{"formula": "transition state of the gas-phase oxidative addition Ru(tmm)(CO)2 + CH3OH → RuH(CH3O)(tmm)(CO)2", "case": "singlet path; tmm: trimethylenemethane", "xc": "ωB97X-D3(BJ)", "length of the breaking O–H bond [Å]": 1.67, "O-H Mayer bond order (breaking bond)": 0.17, "forming Ru–O bond length [Å]": 2.10, "Mayer bond order of the incipient Ru···O bond": 0.58, "forming Ru–H bond length [Å]": 1.59, "Mayer bond order of the incipient Ru···H bond": 0.60}
{"formula": "pre-reaction complex of the gas-phase oxidative addition Mo(CO)₅ + H₂O → MoH(OH)(CO)₅", "case": "S = 0", "xc": "ωB97X-D3(BJ)", "length of the O–H bond that is cleaved in the reaction [Å]": 0.97, "Mayer bond index of the O-H bond that the reaction cleaves": 0.97, "separation of the molybdenum and oxygen atoms between which the reaction forms a bond [Å]": 2.36, "Mayer bond order (MBO) of the Mo–O bond created during the reaction": 0.25, "separation of the molybdenum and hydrogen atoms between which the reaction forms a bond [Å]": 2.88, "Mayer bond order (MBO) of the Mo–H bond created during the reaction": 0.00}
{"formula": "gaseous H2O⁺", "case": "doublet, cation of: water", "xc": "ωB97X-D3(BJ)", "central atom–ligand distance d(O–H) [Å]": 1.005, "H–O–H interatomic angle [degrees]": 110}
{"formula": "transition state of the gas-phase oxidative addition Ru(C2H5)Cp(CO) + CH3OH → RuH(C2H5)(CH3O)Cp(CO)", "case": "on the singlet potential energy surface", "xc": "ωB97X-D3(BJ)", "length of the breaking O–H bond [Å]": 1.52, "O-H Mayer bond order (breaking bond)": 0.21, "forming Ru–O bond length [Å]": 2.11, "Mayer bond order of the incipient Ru···O bond": 0.55, "forming Ru–H bond length [Å]": 1.58, "Mayer bond order of the incipient Ru···H bond": 0.66}